Within r2SCAN+U, FeTi2(PO4)3 in R-3c is found to have an electron mass (in the ab plane) of 45 m_e and an electron mass (along c) of 12 m_e.

Within r2SCAN meta-GGA, V12AlSn2Sb in Pmmm is found to have a states at Fermi level with spin-orbit coupling of 1.11 per eV per atom.